Relaxed structures from a DFT study of C on Si's site at the Si core of the basal 90° Shockley partial in SiC (P63mc)

They can include metastable forms and reference structures, such as a clean host or a free molecule. Learned potentials proposed many of the starting structures, and made any amorphous part.

The defect in the dipole's cell (C449Si447), relaxed in r2SCAN:
896
Lattice="19.5527 -20.1928 -1.5565 17.7566 20.1928 1.5522 0 0 12.3107" pbc="T T T"
Si 8.975 -2.387 -0.185
C 8.89 -5.506 -0.063
C 17.574 -17.966 -0.016
Si 19.366 -17.343 -0.01
C 19.452 -15.449 -0.011
Si 15.933 -14.798 -0.014
Si 21.241 -14.824 -0.012
C 15.967 -12.907 -0.013
C 21.282 -12.921 -0.013
Si 14.201 -12.282 -0.014
Si 19.51 -12.288 -0.012
Si 24.852 -12.308 -0.02
C 14.203 -10.406 -0.014
C 19.52 -10.396 -0.011
C 24.865 -10.396 -0.014
Si 12.428 -9.794 -0.014
Si 17.742 -9.766 -0.011
Si 23.083 -9.755 -0.012
Si 28.432 -9.757 -0.015
C 12.412 -7.919 -0.019
C 17.721 -7.873 -0.01
C 23.075 -7.844 -0.009
C 28.441 -7.827 -0.007
Si 8.883 -7.355 -0.035
Si 14.171 -7.284 -0.012
Si 19.49 -7.241 -0.009
Si 24.857 -7.197 -0.007
Si 30.231 -7.196 -0.013
C 14.131 -5.407 -0.009
C 19.437 -5.351 -0.007
C 24.827 -5.286 -0.002
C 30.255 -5.274 -0.014
Si 10.645 -4.888 -0.019
Si 5.408 -4.813 -0.021
Si 15.876 -4.749 -0.007
Si 21.203 -4.706 -0.008
Si 32.077 -4.684 -0.01
Si 26.615 -4.618 0.032
C 10.654 -3.057 -0.009
C 5.489 -2.926 -0.019
C 15.776 -2.857 0.001
C 21.09 -2.811 -0.01
C 32.159 -2.779 -0.015
Si 13.991 -2.255 0.003
Si 3.788 -2.239 0.01
Si 19.271 -2.198 -0.005
Si 24.648 -2.118 0.013
Si 30.373 -2.095 -0.028
C 13.789 -0.366 0.027
C 19.068 -0.313 -0.002
C 36.006 -0.303 -0.007
C 26.548 -2.693 0.091
C 4.052 -0.346 0.07
Si 5.931 0.243 0.122
Si 11.994 0.228 0.071
C 27.098 0.608 0.365
Si 9.407 0.204 1.201
Si 25.224 0.553 1.319
C 8.072 -3.029 1.362
C 8.969 2.096 1.413
C 20.227 -17.98 1.532
Si 22.037 -17.362 1.535
C 22.117 -15.466 1.529
C 16.8 -15.435 1.525
Si 23.918 -14.85 1.521
Si 18.58 -14.81 1.526
C 13.325 -12.885 1.528
C 18.62 -12.913 1.526
C 23.953 -12.938 1.521
Si 16.854 -12.283 1.526
Si 22.177 -12.295 1.525
C 11.548 -10.414 1.526
C 16.859 -10.399 1.526
C 22.19 -10.394 1.527
C 27.539 -10.406 1.523
Si 9.772 -9.81 1.524
Si 15.083 -9.779 1.526
Si 20.408 -9.762 1.528
Si 25.76 -9.752 1.526
C 9.765 -7.945 1.511
C 15.063 -7.895 1.525
C 20.391 -7.862 1.53
C 25.762 -7.829 1.53
Si 11.529 -7.327 1.526
Si 16.824 -7.257 1.529
Si 22.167 -7.224 1.53
Si 27.548 -7.183 1.536
C 6.256 -5.457 1.515
C 11.51 -5.465 1.529
C 16.773 -5.372 1.532
C 22.12 -5.33 1.532
C 27.553 -5.264 1.548
Si 8.03 -4.878 1.457
Si 13.243 -4.788 1.529
Si 18.528 -4.726 1.532
Si 23.893 -4.674 1.535
Si 29.369 -4.633 1.535
C 2.887 -2.871 1.541
C 13.169 -2.897 1.541
C 18.416 -2.833 1.534
C 23.78 -2.78 1.536
C 29.424 -2.719 1.532
Si 6.372 -2.359 1.526
Si 11.398 -2.312 1.526
Si 16.614 -2.217 1.541
Si 21.946 -2.176 1.534
Si 33.112 -2.171 1.525
C 21.712 -0.294 1.529
C 33.353 -0.281 1.496
C 27.984 -0.124 1.529
Si 19.909 0.328 1.541
Si 35.154 0.336 1.522
Si 29.855 0.409 1.473
C 14.386 2.178 1.55
C 19.733 2.22 1.542
C 24.94 2.365 1.54
Si 5.18 2.797 1.544
Si 10.754 2.758 1.515
Si 16.158 2.821 1.545
Si 21.477 2.865 1.54
Si 31.847 2.891 1.538
C 5.247 4.698 1.535
C 10.689 4.661 1.531
C 16.07 4.712 1.542
C 21.399 4.749 1.545
C 31.914 4.775 1.541
Si 7.056 5.309 1.508
Si 12.47 5.317 1.539
Si 17.84 5.355 1.542
Si 28.425 5.449 1.546
C 7.077 7.231 1.527
C 12.444 7.228 1.541
C 17.799 7.25 1.543
C 23.12 7.28 1.548
C 28.426 7.315 1.541
Si 10.655 7.856 1.538
Si 16.013 7.87 1.543
Si 21.343 7.886 1.545
Si 26.652 7.911 1.548
C 10.657 9.775 1.542
C 16.006 9.765 1.544
C 21.329 9.764 1.543
C 26.644 9.772 1.539
Si 14.229 10.404 1.544
Si 19.558 10.396 1.543
Si 24.868 10.38 1.54
C 24.866 12.248 1.535
C 14.25 12.311 1.547
C 19.571 12.287 1.544
Si 16.039 12.931 1.547
Si 21.347 12.898 1.542
C 16.094 14.825 1.549
C 21.388 14.78 1.543
Si 17.89 15.45 1.549
Si 27.62 -2.041 1.566
C 11.158 -0.421 1.592
C 1.341 -0.317 1.55
C 16.399 -0.331 1.558
Si 3.149 0.302 1.567
Si 14.576 0.285 1.583
C 3.351 2.194 1.55
C 30.072 2.288 1.555
Si 26.676 2.978 1.597
C 26.67 4.833 1.566
Si 23.149 5.401 1.552
C 18.002 17.346 1.555
Si 16.253 17.995 1.551
C 6.745 -0.523 1.758
C 8.278 -0.527 2.471
Si 8.809 -2.358 2.905
Si 8.883 -7.342 3.046
C 8.879 -5.481 3.02
Si 10.618 -4.833 3.049
Si 24.702 -2.112 3.037
C 24.497 -0.222 2.955
C 30.767 -0.249 2.972
Si 22.598 0.364 3.028
Si 32.529 0.359 3.032
Si 7.942 2.72 2.971
C 7.954 4.643 3.026
C 17.565 -17.965 3.062
Si 19.36 -17.342 3.067
C 19.448 -15.449 3.066
Si 15.945 -14.785 3.065
Si 21.238 -14.823 3.065
C 15.975 -12.9 3.066
C 21.28 -12.92 3.064
Si 14.207 -12.279 3.068
Si 19.509 -12.288 3.066
Si 24.854 -12.31 3.058
C 14.206 -10.406 3.066
C 19.519 -10.396 3.067
C 24.867 -10.397 3.064
Si 12.431 -9.797 3.064
Si 17.741 -9.767 3.067
Si 23.084 -9.754 3.066
Si 28.432 -9.756 3.065
C 12.418 -7.928 3.059
C 17.72 -7.875 3.068
C 23.077 -7.843 3.068
C 28.44 -7.826 3.075
Si 14.173 -7.285 3.063
Si 19.489 -7.241 3.069
Si 24.86 -7.195 3.069
Si 30.231 -7.198 3.075
C 14.134 -5.408 3.064
C 19.436 -5.352 3.071
C 24.835 -5.284 3.069
C 30.255 -5.278 3.082
Si 5.409 -4.819 3.065
Si 15.875 -4.747 3.071
Si 21.201 -4.707 3.07
Si 32.081 -4.692 3.073
Si 26.625 -4.61 3.074
C 5.495 -2.941 3.073
C 10.576 -2.938 3.056
C 15.773 -2.853 3.078
C 21.085 -2.815 3.071
C 32.17 -2.797 3.074
C 26.581 -2.675 3.072
Si 3.784 -2.248 3.08
Si 13.982 -2.248 3.085
Si 19.269 -2.2 3.074
Si 30.396 -2.109 3.065
C 13.704 -0.366 3.14
C 3.971 -0.35 3.109
C 19.058 -0.315 3.071
C 35.993 -0.302 3.073
Si 5.765 0.24 3.146
Si 0.498 0.321 3.092
Si 17.256 0.311 3.085
C 6.067 2.131 3.067
C 11.665 2.12 3.086
C 17.076 2.204 3.081
C 22.37 2.246 3.075
C 32.697 2.252 3.07
Si 13.456 2.782 3.089
Si 18.832 2.843 3.078
Si 24.091 2.915 3.094
Si 34.475 2.868 3.073
Si 29.271 2.999 3.09
C 13.379 4.681 3.08
C 18.744 4.73 3.08
C 24.038 4.789 3.095
C 29.298 4.85 3.082
Si 9.759 5.28 3.065
Si 15.159 5.335 3.082
Si 20.503 5.373 3.082
Si 25.788 5.435 3.105
Si 31.067 5.434 3.081
C 9.758 7.21 3.075
C 15.122 7.239 3.082
C 20.464 7.261 3.083
C 25.772 7.303 3.089
Si 7.978 7.865 3.07
Si 13.333 7.862 3.082
Si 18.684 7.878 3.082
Si 23.996 7.9 3.085
Si 29.31 7.915 3.081
C 13.331 9.769 3.083
C 18.672 9.765 3.082
C 23.984 9.767 3.08
Si 11.552 10.423 3.082
Si 16.898 10.4 3.083
Si 22.212 10.388 3.081
C 11.566 12.348 3.086
C 16.918 12.298 3.085
C 22.217 12.269 3.08
Si 18.699 12.918 3.084
Si 23.99 12.867 3.074
Si 13.365 12.954 3.085
C 18.752 14.808 3.087
C 13.408 14.855 3.086
Si 20.538 15.427 3.085
Si 15.219 15.469 3.087
C 15.324 17.367 3.088
Si 18.908 17.979 3.094
Si 11.824 0.219 3.187
C 27.52 2.394 3.152
Si 27.834 0.576 3.378
Si 8.34 0.213 4.293
Si 29.936 0.534 4.441
C 8.058 -3.008 4.496
C 8.796 2.082 4.502
C 20.225 -17.978 4.605
Si 22.033 -17.359 4.609
C 22.116 -15.464 4.603
C 16.8 -15.436 4.605
Si 18.58 -14.81 4.606
Si 23.917 -14.848 4.596
C 13.322 -12.891 4.606
C 18.621 -12.914 4.605
C 23.952 -12.937 4.597
Si 16.855 -12.282 4.606
Si 22.177 -12.294 4.602
C 11.549 -10.412 4.604
C 16.859 -10.398 4.606
C 22.191 -10.393 4.605
C 27.538 -10.406 4.601
Si 9.772 -9.812 4.599
Si 15.083 -9.776 4.605
Si 20.409 -9.76 4.605
Si 25.76 -9.751 4.604
C 9.765 -7.948 4.584
C 15.062 -7.892 4.604
C 20.394 -7.859 4.607
C 25.76 -7.826 4.609
Si 11.528 -7.325 4.59
Si 16.824 -7.256 4.606
Si 22.171 -7.22 4.607
Si 27.542 -7.173 4.614
C 6.257 -5.463 4.597
C 11.508 -5.46 4.582
C 16.773 -5.371 4.609
C 22.129 -5.322 4.608
C 27.532 -5.238 4.627
Si 8.021 -4.869 4.556
Si 13.249 -4.799 4.603
Si 18.528 -4.726 4.61
Si 23.907 -4.662 4.605
Si 29.336 -4.601 4.611
C 2.889 -2.865 4.621
C 13.184 -2.919 4.613
C 18.416 -2.833 4.613
C 23.819 -2.757 4.594
C 29.333 -2.632 4.606
Si 11.417 -2.365 4.626
Si 6.376 -2.3 4.609
Si 16.616 -2.217 4.617
Si 21.961 -2.17 4.599
Si 33.115 -2.173 4.605
C 1.355 -0.317 4.639
C 16.414 -0.331 4.624
C 21.724 -0.289 4.566
C 33.332 -0.28 4.594
Si 14.602 0.286 4.64
Si 19.912 0.328 4.595
Si 35.142 0.337 4.61
Si 25.142 0.386 4.594
C 3.365 2.189 4.634
C 14.402 2.18 4.623
C 19.73 2.219 4.614
C 24.965 2.282 4.634
C 30.127 2.381 4.615
Si 10.685 2.685 4.599
Si 5.2 2.782 4.627
Si 16.166 2.824 4.62
Si 21.473 2.863 4.614
Si 31.88 2.93 4.613
C 10.655 4.62 4.61
C 5.255 4.688 4.615
C 16.075 4.714 4.619
C 21.399 4.748 4.619
C 31.935 4.804 4.617
Si 7.063 5.295 4.588
Si 12.453 5.296 4.616
Si 17.843 5.356 4.62
Si 23.147 5.41 4.624
Si 28.427 5.446 4.632
C 7.08 7.224 4.604
C 12.436 7.217 4.618
C 17.8 7.251 4.621
C 23.118 7.286 4.623
C 28.426 7.314 4.623
Si 10.652 7.857 4.615
Si 16.015 7.871 4.62
Si 21.342 7.888 4.621
Si 26.652 7.91 4.627
C 10.657 9.776 4.619
C 16.007 9.766 4.621
C 21.328 9.765 4.62
C 26.643 9.771 4.616
Si 14.229 10.406 4.621
Si 19.557 10.396 4.621
Si 24.869 10.382 4.617
C 14.249 12.314 4.623
C 19.571 12.286 4.622
C 24.867 12.253 4.612
Si 16.039 12.932 4.624
Si 21.346 12.897 4.62
C 16.093 14.826 4.626
C 21.388 14.778 4.621
Si 17.889 15.452 4.626
C 18 17.35 4.632
Si 16.248 17.995 4.629
Si 27.386 -2.059 4.673
C 6.594 -0.403 4.688
Si 3.177 0.298 4.666
Si 26.671 2.975 4.683
C 26.664 4.834 4.653
C 11.028 -0.535 4.836
C 26.916 -0.226 4.798
C 9.485 -0.555 5.512
Si 8.975 -2.387 5.97
C 17.573 -17.965 6.139
Si 19.365 -17.342 6.144
C 19.452 -15.449 6.144
Si 15.936 -14.796 6.144
Si 21.241 -14.823 6.144
C 15.969 -12.906 6.144
C 21.282 -12.92 6.142
Si 14.205 -12.277 6.144
Si 19.511 -12.288 6.143
Si 24.852 -12.308 6.136
C 14.204 -10.403 6.143
C 19.52 -10.395 6.144
C 24.865 -10.395 6.142
Si 12.428 -9.793 6.142
Si 17.742 -9.766 6.144
Si 23.084 -9.753 6.144
Si 28.431 -9.756 6.141
C 12.412 -7.919 6.137
C 17.721 -7.872 6.145
C 23.076 -7.842 6.146
C 28.439 -7.825 6.149
Si 8.883 -7.355 6.121
Si 14.171 -7.284 6.144
Si 19.491 -7.239 6.146
Si 24.858 -7.193 6.148
Si 30.232 -7.201 6.14
C 8.89 -5.506 6.092
C 14.131 -5.407 6.147
C 19.44 -5.349 6.148
C 30.257 -5.285 6.137
Si 10.645 -4.888 6.136
Si 5.408 -4.813 6.134
Si 15.876 -4.749 6.149
Si 21.205 -4.703 6.146
Si 32.076 -4.686 6.145
C 10.654 -3.057 6.146
C 5.489 -2.926 6.136
C 21.095 -2.806 6.143
C 32.155 -2.78 6.139
Si 19.274 -2.197 6.149
Si 30.365 -2.106 6.127
C 19.074 -0.311 6.15
C 24.246 -0.26 6.099
C 35.999 -0.303 6.143
C 30.607 -0.213 6.067
Si 22.505 0.351 6.126
Si 32.474 0.373 6.117
C 11.692 2.121 6.142
Si 7.953 2.723 6.09
C 7.958 4.646 6.125
Si 9.759 5.284 6.144
Si 7.977 7.866 6.147
C 24.83 -5.279 6.153
Si 26.619 -4.609 6.19
C 15.777 -2.857 6.156
Si 13.991 -2.255 6.158
Si 3.788 -2.239 6.165
Si 24.649 -2.112 6.167
C 13.79 -0.367 6.183
C 4.053 -0.346 6.225
Si 11.994 0.228 6.226
Si 0.492 0.323 6.164
Si 17.253 0.311 6.164
C 6.098 2.141 6.183
C 17.075 2.203 6.161
C 22.352 2.245 6.151
C 32.688 2.256 6.152
C 27.516 2.356 6.235
Si 13.469 2.794 6.153
Si 18.833 2.839 6.157
Si 24.071 2.932 6.154
Si 29.266 2.945 6.175
Si 34.473 2.866 6.155
C 13.384 4.688 6.156
C 18.745 4.728 6.159
C 24.031 4.8 6.159
C 29.293 4.818 6.168
Si 15.162 5.338 6.157
Si 20.505 5.371 6.16
Si 25.784 5.441 6.184
Si 31.062 5.423 6.159
C 9.759 7.213 6.152
C 15.124 7.241 6.158
C 20.465 7.26 6.16
C 25.77 7.307 6.169
Si 13.334 7.861 6.156
Si 18.685 7.877 6.16
Si 23.995 7.9 6.163
Si 29.31 7.918 6.16
C 13.333 9.767 6.158
C 18.672 9.765 6.16
C 23.983 9.767 6.157
Si 11.554 10.418 6.159
Si 16.898 10.399 6.16
Si 22.211 10.388 6.159
C 11.571 12.338 6.163
C 16.917 12.298 6.162
C 22.217 12.268 6.158
Si 18.699 12.919 6.162
Si 23.991 12.864 6.153
Si 13.366 12.952 6.164
C 18.752 14.809 6.164
C 13.412 14.852 6.167
Si 20.538 15.43 6.163
Si 15.22 15.468 6.165
C 15.325 17.367 6.167
Si 18.91 17.98 6.174
C 26.567 -2.675 6.252
Si 5.931 0.243 6.277
Si 27.179 0.54 6.534
Si 9.408 0.204 7.357
C 8.072 -3.029 7.518
Si 8.029 -4.878 7.612
C 33.349 -0.279 7.647
Si 25.091 0.536 7.557
C 8.969 2.096 7.568
C 20.228 -17.98 7.686
Si 22.037 -17.362 7.69
C 22.118 -15.465 7.684
C 16.803 -15.433 7.682
Si 23.918 -14.85 7.677
Si 18.581 -14.808 7.682
C 13.324 -12.885 7.683
C 18.621 -12.912 7.682
C 23.953 -12.938 7.677
Si 16.854 -12.282 7.682
Si 22.177 -12.294 7.681
C 11.548 -10.415 7.682
C 16.859 -10.399 7.682
C 22.191 -10.392 7.682
C 27.539 -10.405 7.679
Si 9.772 -9.81 7.68
Si 15.083 -9.779 7.683
Si 20.408 -9.761 7.683
Si 25.76 -9.75 7.681
C 9.765 -7.945 7.667
C 15.063 -7.895 7.681
C 20.392 -7.86 7.685
C 25.761 -7.826 7.686
Si 11.529 -7.327 7.681
Si 16.825 -7.257 7.684
Si 22.169 -7.222 7.685
Si 27.546 -7.179 7.694
C 6.256 -5.457 7.671
C 11.51 -5.465 7.684
C 16.774 -5.371 7.687
C 22.122 -5.327 7.688
C 27.553 -5.254 7.71
Si 13.243 -4.788 7.685
Si 18.529 -4.725 7.687
Si 23.896 -4.669 7.691
Si 29.381 -4.649 7.691
C 2.886 -2.871 7.696
C 13.169 -2.897 7.697
C 18.418 -2.831 7.689
C 23.785 -2.775 7.695
C 29.449 -2.753 7.692
Si 6.372 -2.359 7.681
Si 11.398 -2.312 7.681
Si 16.615 -2.217 7.696
Si 21.948 -2.172 7.69
Si 33.111 -2.172 7.681
C 11.158 -0.421 7.747
C 1.339 -0.317 7.703
C 16.403 -0.331 7.713
C 21.712 -0.29 7.689
Si 3.149 0.302 7.721
Si 14.578 0.285 7.738
Si 19.909 0.329 7.697
Si 35.152 0.337 7.674
Si 29.909 0.398 7.686
C 3.35 2.194 7.705
C 14.387 2.178 7.705
C 19.731 2.22 7.697
C 30.078 2.289 7.714
C 24.914 2.385 7.708
Si 5.18 2.797 7.699
Si 10.754 2.758 7.67
Si 16.16 2.821 7.7
Si 21.474 2.864 7.694
Si 31.853 2.893 7.698
C 5.247 4.698 7.69
C 10.689 4.661 7.686
C 16.071 4.712 7.697
C 21.399 4.748 7.7
C 26.666 4.843 7.733
C 31.918 4.779 7.698
Si 7.056 5.309 7.664
Si 12.47 5.317 7.694
Si 17.841 5.354 7.697
Si 23.15 5.402 7.706
Si 28.426 5.455 7.704
C 7.077 7.232 7.682
C 12.444 7.228 7.696
C 17.799 7.25 7.698
C 23.12 7.281 7.703
C 28.426 7.319 7.698
Si 10.654 7.857 7.693
Si 16.014 7.87 7.698
Si 21.343 7.886 7.7
Si 26.651 7.91 7.706
C 10.657 9.776 7.697
C 16.006 9.765 7.699
C 21.329 9.764 7.698
C 26.643 9.772 7.695
Si 14.229 10.404 7.699
Si 19.558 10.395 7.699
Si 24.867 10.38 7.696
C 24.866 12.248 7.69
C 14.249 12.311 7.702
C 19.571 12.287 7.7
Si 16.039 12.931 7.702
Si 21.347 12.898 7.697
C 16.092 14.826 7.704
C 21.388 14.78 7.698
Si 17.889 15.45 7.704
C 18 17.347 7.709
Si 16.249 17.995 7.705
Si 27.659 -2.081 7.779
Si 26.665 2.988 7.766
C 6.745 -0.523 7.913
C 28.139 -0.232 7.936
C 8.278 -0.527 8.626
Si 8.809 -2.358 9.06
Si 7.942 2.72 9.127
C 17.571 -17.964 9.219
Si 19.363 -17.341 9.223
C 19.45 -15.448 9.222
Si 15.945 -14.783 9.222
Si 21.239 -14.822 9.221
C 15.974 -12.899 9.222
C 21.281 -12.92 9.22
Si 14.204 -12.284 9.224
Si 19.509 -12.288 9.221
Si 24.854 -12.31 9.213
C 14.205 -10.409 9.223
C 19.52 -10.395 9.222
C 24.867 -10.397 9.219
Si 12.431 -9.798 9.22
Si 17.741 -9.767 9.222
Si 23.085 -9.753 9.221
Si 28.432 -9.756 9.22
C 12.418 -7.929 9.215
C 17.72 -7.874 9.223
C 23.078 -7.841 9.224
C 28.44 -7.826 9.231
Si 8.883 -7.342 9.201
Si 14.173 -7.285 9.219
Si 19.49 -7.241 9.224
Si 24.861 -7.193 9.225
Si 30.232 -7.2 9.233
C 8.879 -5.481 9.175
C 14.134 -5.407 9.219
C 19.437 -5.351 9.226
C 24.836 -5.279 9.228
C 30.259 -5.282 9.243
Si 5.409 -4.819 9.22
Si 10.618 -4.833 9.205
Si 15.876 -4.747 9.226
Si 21.201 -4.706 9.226
Si 32.085 -4.694 9.231
Si 26.625 -4.6 9.247
C 5.495 -2.941 9.228
C 10.576 -2.937 9.211
C 15.774 -2.853 9.233
C 21.086 -2.813 9.227
C 32.179 -2.8 9.234
Si 3.783 -2.248 9.235
Si 13.983 -2.248 9.24
Si 19.27 -2.199 9.23
Si 24.691 -2.111 9.207
Si 30.409 -2.107 9.227
C 19.061 -0.314 9.231
C 35.995 -0.301 9.226
C 24.45 -0.231 9.168
C 30.816 -0.248 9.164
Si 0.499 0.321 9.246
Si 17.258 0.311 9.242
Si 22.578 0.363 9.211
Si 32.559 0.361 9.203
C 6.067 2.131 9.222
C 11.665 2.12 9.241
C 17.077 2.204 9.238
C 22.358 2.246 9.236
C 32.706 2.255 9.23
Si 13.457 2.782 9.245
Si 18.832 2.842 9.235
Si 34.481 2.87 9.23
C 7.954 4.643 9.181
C 13.379 4.682 9.236
C 18.744 4.729 9.236
C 29.298 4.848 9.239
Si 9.759 5.281 9.22
Si 15.159 5.335 9.237
Si 20.504 5.372 9.238
Si 31.067 5.434 9.237
C 9.758 7.21 9.23
C 15.123 7.239 9.237
C 20.464 7.261 9.238
Si 7.977 7.866 9.225
Si 13.333 7.862 9.237
Si 18.684 7.878 9.237
Si 23.996 7.899 9.243
Si 29.309 7.913 9.239
C 13.331 9.769 9.239
C 18.672 9.765 9.237
C 23.984 9.766 9.236
Si 11.552 10.423 9.237
Si 16.898 10.4 9.238
Si 22.212 10.388 9.236
C 11.566 12.347 9.242
C 16.917 12.298 9.24
C 22.217 12.269 9.235
Si 18.699 12.918 9.239
Si 23.99 12.867 9.229
Si 13.365 12.954 9.24
C 18.751 14.808 9.241
C 13.408 14.854 9.241
Si 20.537 15.427 9.24
Si 15.219 15.469 9.242
C 15.323 17.367 9.243
Si 18.908 17.979 9.249
C 26.58 -2.647 9.265
C 13.705 -0.366 9.295
C 3.97 -0.35 9.264
Si 5.765 0.24 9.301
Si 11.824 0.22 9.342
C 27.525 2.378 9.317
Si 24.071 2.929 9.255
Si 29.274 2.996 9.251
C 24.031 4.799 9.257
Si 25.786 5.431 9.271
C 25.772 7.301 9.251
Si 27.873 0.578 9.67
Si 8.34 0.213 10.448
Si 29.978 0.537 10.627
C 9.766 -7.948 10.739
Si 11.528 -7.325 10.745
C 11.508 -5.46 10.737
Si 8.021 -4.869 10.711
C 8.057 -3.007 10.651
C 21.722 -0.291 10.745
C 8.796 2.082 10.658
Si 7.063 5.296 10.743
C 20.227 -17.978 10.761
Si 22.034 -17.359 10.765
C 22.117 -15.464 10.758
C 16.801 -15.436 10.76
Si 18.581 -14.81 10.761
Si 23.918 -14.848 10.752
C 13.314 -12.904 10.761
C 18.621 -12.913 10.761
C 23.952 -12.937 10.752
Si 16.854 -12.282 10.761
Si 22.177 -12.294 10.757
C 11.549 -10.415 10.758
C 16.859 -10.399 10.762
C 22.191 -10.393 10.76
C 27.538 -10.407 10.756
Si 9.773 -9.812 10.754
Si 15.083 -9.777 10.76
Si 20.409 -9.76 10.761
Si 25.76 -9.751 10.759
C 15.062 -7.893 10.759
C 20.393 -7.859 10.762
C 25.761 -7.827 10.764
Si 16.824 -7.257 10.762
Si 22.17 -7.221 10.763
Si 27.544 -7.174 10.77
C 6.257 -5.463 10.752
C 16.773 -5.371 10.764
C 22.126 -5.324 10.765
C 27.535 -5.239 10.786
Si 13.249 -4.799 10.759
Si 18.528 -4.726 10.765
Si 23.903 -4.665 10.764
Si 29.335 -4.593 10.769
C 2.889 -2.865 10.776
C 13.184 -2.918 10.768
C 18.415 -2.833 10.768
C 23.812 -2.763 10.757
C 29.336 -2.62 10.769
Si 11.416 -2.365 10.781
Si 6.376 -2.3 10.764
Si 16.615 -2.217 10.772
Si 21.957 -2.173 10.76
Si 33.124 -2.172 10.764
C 6.593 -0.403 10.843
C 1.356 -0.317 10.794
C 16.413 -0.331 10.779
C 33.357 -0.281 10.758
Si 3.177 0.298 10.821
Si 14.601 0.287 10.796
Si 19.91 0.328 10.761
Si 35.155 0.337 10.77
Si 25.151 0.401 10.778
C 3.365 2.189 10.789
C 14.402 2.18 10.778
C 19.728 2.219 10.773
C 24.946 2.287 10.785
C 30.139 2.384 10.775
Si 10.685 2.685 10.754
Si 5.2 2.782 10.782
Si 16.166 2.824 10.776
Si 21.47 2.864 10.774
Si 31.887 2.934 10.772
C 10.655 4.62 10.765
C 5.255 4.688 10.77
C 16.075 4.714 10.775
C 21.396 4.749 10.777
C 26.664 4.807 10.82
C 31.936 4.805 10.773
Si 12.453 5.296 10.771
Si 17.843 5.356 10.775
Si 23.142 5.414 10.784
Si 28.42 5.434 10.789
C 7.08 7.224 10.76
C 12.436 7.217 10.773
C 17.8 7.251 10.776
C 23.115 7.288 10.781
C 28.424 7.305 10.78
Si 10.652 7.857 10.77
Si 16.015 7.871 10.775
Si 21.34 7.889 10.777
Si 26.652 7.909 10.784
C 10.657 9.776 10.775
C 16.007 9.766 10.776
C 21.327 9.766 10.775
C 26.644 9.77 10.772
Si 14.229 10.406 10.776
Si 19.557 10.396 10.776
Si 24.869 10.382 10.773
C 14.249 12.314 10.779
C 19.57 12.286 10.777
C 24.867 12.253 10.767
Si 16.039 12.932 10.779
Si 21.346 12.897 10.775
C 16.093 14.826 10.78
C 21.387 14.778 10.776
Si 17.889 15.452 10.781
C 18 17.35 10.787
Si 16.249 17.995 10.783
Si 27.386 -2.01 10.88
Si 26.662 2.934 10.855
C 11.028 -0.535 10.991
C 26.922 -0.135 11.157
C 9.484 -0.555 11.668
C 30.644 -0.21 12.224
Si 7.953 2.723 12.246
C 24.282 -0.258 12.272
Si 0.495 0.323 12.321
Si 17.25 0.311 12.321
Si 22.524 0.353 12.297
Si 32.491 0.372 12.277
C 6.098 2.141 12.338
C 11.691 2.121 12.297
C 17.074 2.203 12.318
C 22.356 2.246 12.311
C 32.694 2.256 12.308
Si 13.468 2.794 12.308
Si 18.831 2.84 12.315
Si 24.075 2.933 12.309
Si 29.232 2.888 12.329
Si 34.477 2.867 12.312
C 7.958 4.646 12.281
C 13.383 4.688 12.311
C 18.744 4.728 12.315
C 24.03 4.8 12.318
C 29.268 4.78 12.322
Si 9.759 5.284 12.3
Si 15.162 5.339 12.312
Si 20.503 5.372 12.316
Si 25.784 5.437 12.339
Si 31.048 5.404 12.313
C 9.759 7.212 12.308
C 15.124 7.241 12.313
C 20.464 7.261 12.316
C 25.77 7.304 12.323
Si 7.978 7.865 12.302
Si 13.334 7.861 12.311
Si 18.684 7.878 12.315
Si 23.995 7.9 12.319
Si 29.307 7.914 12.314
C 13.333 9.767 12.314
C 18.672 9.765 12.315
C 23.984 9.767 12.313
Si 11.554 10.419 12.315
Si 16.898 10.4 12.316
Si 22.211 10.388 12.314
C 11.572 12.338 12.321
C 16.917 12.298 12.317
C 22.217 12.268 12.313
Si 18.699 12.919 12.317
Si 23.991 12.864 12.308
Si 13.367 12.952 12.32
C 18.752 14.809 12.319
C 13.414 14.851 12.324
Si 20.538 15.43 12.318
Si 15.222 15.467 12.322
C 15.331 17.365 12.324
Si 18.91 17.98 12.329
C 27.467 2.178 12.413
